DFT results

formula  space group  system  functional  remark  result
TaMoN  P4/nmm  Na substituting for Mo, 1 in 8  r2SCAN  -  D(E) averaged from about 0.4 eV below to about 0.4 eV above EF 0.327 states/eV per atom
Hg2NCl  P63/mmc  -  r2SCAN  -  heat of formation 0.05 eV per atom
MoPt2 intermetallic  Immm  (100) surface plane, 8.2 Å film  r2SCAN  -  WF 4.92 eV
TiPt2Se3Te3  P3m1  Sb_Te defect (site 1 of 3), 1 in 12  r²SCAN+D3(BJ)  -  electron spin polarization in an energy window around EF 31.96 %; net spin magnetization integrated over the cell 1.402 Bohr magnetons; largest on-site spin moment 0.413 Bohr magnetons
BaAg2Sb2 (barium silver antimonide)  P4/nmm  -  r²SCAN+SOC  -  D(E) averaged from about 0.2 eV below to about 0.2 eV above EF 0.328 states/eV per atom
Pb6Se5Te  C2/m  (010) surface, 13.1 Å film  HISS  -  calculated band gap 1.63 eV
Ca2YPt9 intermetallic  C2/m  Sc_Ca defect, 1 in 6  HSEsol  -  D(E) averaged from about 0.4 eV below to about 0.4 eV above EF 0.514 states/eV per atom
ordered InAs0.25Sb0.75  I-42m  neutral V_As defect, 32-atom cell, from the pure elements  LDA  doubtful: it includes the strain energy of another functional's geometry  defect formation energy 2.56 eV
AlGaS2F2  Pm  -  rVV10  -  directionally averaged hole effective mass (harmonic mean) 1.858 m_0; ΔH_mix relative to GaSF (P3m1) and AlSF (P3m1) 1.042 meV atom⁻¹
KBaVF6  P3m1  neutral Cu interstitial, 27-atom cell  LDA  doubtful  calculated widest band gap in the vicinity of the Fermi level 1.161 eV
NiAs-type AlP  P63/mmc  C substituting for P, 1 in 18  r²SCAN+D3(BJ)  -  D(E) averaged from about 0.4 eV below to about 0.4 eV above EF 0.220 states/eV per atom
Sb6S4Se2Te3  Cm  ultrathin sheet, 2 layers  LDA  doubtful: the gap is so narrow that the bands may be inverted  directionally averaged hole effective mass (harmonic mean) 0.420 m_0